First-principles data

[r²SCAN] rhodium palladium germanide RhPd3Ge4 (Pm, no. 6): electrons per atom (filled shells, Rh 4d) = 8.4, band centre from the Fermi level (filled shells, Rh 4d) = -3.00 eV, electrons per atom (filled shells, Pd 4d) = 9.2, band centre from the Fermi level (filled shells, Pd 4d) = -3.93 eV, electrons per atom (filled shells, Ge 4s) = 1.5, band centre from the Fermi level (filled shells, Ge 4s) = -9.01 eV
[r²SCAN] Ca3In2(SeO3)6 (R-3c, no. 167): computed band gap = 4.29 eV
[r²SCAN] intermetallic Ca2Mg3Pt2Sn (Cm, no. 8): states at the Fermi level per eV per atom of its element (Ca 3d) = 0.38, states at the Fermi level per eV per atom of its element (Pt 5d) = 0.17, states at the Fermi level per eV per atom of its element (Sn 5s) = 0.033, states at the Fermi level per eV per atom of its element (Sn 5p) = 0.78
[HSE06] HoTmO2(CN2) (P3m1) (remark: 4f levels left out): computed band gap = 5.24 eV